Pd2Sn (P-62m) / r2SCAN / volume: 17.0 Å³/atom
(110)-oriented tetragonal Al2Au7Mg surface (No. 139), 8.5 Å slab / HSEsol / work function: 4.66 eV
tetragonal SnZnAg2S4 (No. 121), Ru replacing Sn, sublattice concentration 1/4 / B3PW91 / calculated widest gap near the Fermi level: 1.185 eV / calculated gap between filled and empty levels: 1.185 eV
Ti3AgCu4 (Pmm2) / PBEsol / density of states within about 0.4 eV of the Fermi level: 0.799 states/eV per atom
orthorhombic SnInNi2Co2Sb2 (No. 25) / HSE06 / density of states within about 0.4 eV of the Fermi level: 0.352 states/eV per atom / shear modulus (Hill average): 53.81 GPa / Young's modulus (Hill average): 141.8 GPa / highest zone-centre vibration of the computed cell: 273.9 cm⁻¹ / energy of mixing from CoNiInSb and CoNiSnSb in the Pmma structure: 77.59 meV/atom / Poisson's ratio (Hill average): 0.317
InGa3P2As2 (Amm2), neutral Li interstitial, 32-atom cell, from the pure elements / PET-OMAD-S (machine-learned potential) / formation energy: -0.65 eV
tetragonal Pt6RhRu (No. 123), neutral Ru vacancy, 32-atom host supercell / r2SCAN+SOC / density of states within about 0.4 eV of the Fermi level: 1.375 states/eV per atom
orthorhombic GaFe4W2V (No. 47) / r2SCAN (remark: doubtful) / volume: 13.2 Å³/atom
Al2MgO4 spinel (No. 227), In replacing Al, sublattice concentration 1/16 / PET-OMat-S+D3(BJ) (machine-learned potential) / substitution energy: 4.54 eV
monoclinic Mg2Si2PAs3 (No. 5), S replacing P, sublattice concentration 1/4 / SevenNet-0 (machine-learned potential) / substitution energy: -0.92 eV
monoclinic HgCdSeTe (No. 8), Ag replacing Cd (site 3 of 3), 16.7% Ag doping / HSE06 / calculated widest gap near the Fermi level: 0.256 eV / calculated gap between filled and empty levels: 0.000 eV
Mg2IrInO6 (R3), Ni substituting for Ir, 1 in 4 / HSE06 (remark: not the ground state; doubtful) / calculated widest gap near the Fermi level: 0.474 eV